DFT results

At the r²SCAN molecular dynamics level, the recoil ejection of TiO from the surface of initially bare TiN(100), then modified (N replaced by 2 O: 8.4 per nm²) (kick along the outward normal to the group TiO as a whole with ligands that it shared with its neighbours, which has 3 Ti-O and 1 O-Ti bonds to the surface and whose Ti lies 0.61 Å below the highest atom, 0.71 nm² cell at 0 K, one trajectory after a recoil of 13.89 eV) shows a normal component of the TiO kinetic energy after 8.35 fs of 11.99 eV, a normal component of the TiO kinetic energy after 17.56 fs of 9.92 eV, a normal component of the TiO kinetic energy after 27.3 fs of 7.79 eV, a normal component of the TiO kinetic energy after 37.92 fs of 5.63 eV, a normal component of the TiO kinetic energy after 52.74 fs of 3.34 eV and a normal component of the TiO kinetic energy after 68.64 fs of 1.92 eV.